B-doped Σ9 (221)[1-10] symmetric tilt grain boundary of fcc Cu, energetically preferred site, 0.77 nm² of boundary area per solute atom by r2SCAN => shortest B-Cu distance from the solute 2.01 Å, Bader charge of the boron solute -0.33 e, atomic volume of the B solute (Voronoi) 8.4 Å3
boron at the coincidence-lattice interface of copper (111) with the (0001) face of β-phase Si3N4, energetically preferred site, 0.50 nm² of interface per solute atom, 9:1 surface cells matched at 0°, mismatch strain of -0.3% and -0.3% taken up by Si3N4 by r2SCAN (remark: an idealized interface, with no sites tried inside the Si3N4) => shortest B-Cu distance from the solute 1.99 Å, shortest B-Si distance from the solute 2.09 Å, Bader charge of the boron solute -0.72 e, atomic volume of the B solute (Voronoi) 9.5 Å3